formula & space group & lab value & theory & remark & result \\
\hline
MnTi$_{4}$N$_{5}$ & I4/m, tetragonal & - & r²SCAN & - & elastic stiffness constant C$_{11}$ 487 GPa; elastic stiffness constant C$_{12}$ 174 GPa; elastic stiffness constant C$_{13}$ 133 GPa; elastic stiffness constant C$_{33}$ 549 GPa; elastic stiffness constant C$_{44}$ 176 GPa; elastic stiffness constant C$_{66}$ 168 GPa \\
Br₆CeLi₂Rb & #148 & - & r2SCAN+U shifted to the HSE06 gap & - & lowest photon energy with direct absorption coefficient α$_{dir}$ ≥ 1 μm⁻¹ 6.19 eV; calculated absorption onset relative to the band gap 1.36 eV; lowest photon energy with direct absorption coefficient α$_{dir}$ ≥ 10 μm⁻¹ 7.21 eV; direct contribution to the absorption coefficient at 589 nm 0.00 per μm; η$_{max}$ of an ideal 0.5 μm thick solar cell (direct transitions only) 0.0 % \\
AuSn$_{2}$Bi & Cmcm, orthorhombic & - & r2SCAN+rVV10 & - & DOS at E$_{F}$ with SOC 0.35 per eV per atom \\
Sc$_{4}$Ni$_{2}$PdZn & R$\bar{3}$m, rhombohedral & - & r²SCAN & metallic, and in good metals electrons carry most of the heat & Pugh ratio (K/G) 3.13; speed of longitudinal sound waves 5.17 km s⁻¹; transverse sound velocity 2.45 km s⁻¹; average elastic wave velocity v$_{m}$ 2.76 km s⁻¹; θ$_{D}$ 320 K; minimum lattice thermal conductivity κ$_{min}$ 0.85 W/(m K) \\
Y$_{2}$Ir$_{3}$GaSi$_{4}$ & P$\bar{4}$m2, tetragonal & - & r²SCAN & - & ε′(633 nm) -3.6; imaginary part of the dielectric function at 633 nm 15 \\
Mg$_{3}$Zr$_{2}$NbN$_{6}$ & C2/m, monoclinic & - & r²SCAN & - & K$_{0}$ 200 GPa \\
CrRh6Zn & P4/mmm & - & r²SCAN & - & average volume of chromium atoms by Bader partitioning 9.4 Å³; average volume of rhodium atoms by Bader partitioning 14.8 Å³; average volume of zinc atoms by Bader partitioning 10.4 Å³ \\
Hf$_{2}$ZrNi$_{4}$As$_{4}$ & Pm, monoclinic & - & r²SCAN & - & DOS at E$_{F}$ with SOC 0.16 per eV per atom \\
C$_{8}$H$_{8}$Ag$_{2}$CoN$_{6}$O$_{11}$ & P$\bar{1}$, triclinic & - & r2SCAN+rVV10 & - & formation energy -0.64 eV per atom \\
EuFe$_{2}$P$_{2}$ & I4/mmm, tetragonal & - & r²SCAN & - & average volume of europium atoms by Bader partitioning 18.9 Å³; average volume of iron atoms by Bader partitioning 11.5 Å³; average volume of phosphorus atoms by Bader partitioning 20.5 Å³ \\
AgZn3 & Pmmn & - & r²SCAN & - & average volume of silver atoms by Bader partitioning 17.8 Å³; average volume of zinc atoms by Bader partitioning 13.8 Å³ \\
CsMgPO4·6H2O & F-43m & CsMgPO4(H2O)6 (phase not stated): density = 2.43 g/cm³ (298.55 K) & r²SCAN & - & shear modulus 1.5 GPa; E 4.4 GPa; transverse contraction ratio 0.49; density 2.38 g/cm³; K 49.7 GPa; universal anisotropic index 2.6 \\
Ni$_{2}$GaGe$_{2}$ & Pmmn, orthorhombic & - & r²SCAN & - & ρλ figure of merit along the worst transport axis 24.4 ×10⁻¹⁶ Ω m² \\
Sr$_{4}$Hf$_{3}$ZrO$_{12}$ & P$\bar{1}$, triclinic & - & r²SCAN & - & effective hole mass along a direction 12° from the a axis 3.5 mₑ; m* of holes at 6° from the c-axis 4.2 mₑ; hole effective mass at 12° from the normal to the ac plane 4.5 mₑ \\
K$_{3}$LiPa$_{3}$S$_{8}$ & R$\bar{3}$m, rhombohedral & - & r2SCAN+rVV10 & - & Pa–S nearest-neighbor distance 2.72 Å; Li–S nearest-neighbor distance 2.80 Å; K–S nearest-neighbor distance 3.14 Å \\
C$_{20}$H$_{12}$Cl$_{4}$N$_{2}$ & P2$_{1}$/c, monoclinic & - & r2SCAN+rVV10 shifted to the HSE06 gap & - & calculated absorption onset relative to the band gap 0.21 eV; lowest photon energy with direct absorption coefficient α$_{dir}$ ≥ 10 μm⁻¹ 3.01 eV; direct contribution to the absorption coefficient at 589 nm 0.00 per μm; η$_{max}$ of an ideal 0.5 μm thick solar cell (direct transitions only) 2.9 % \\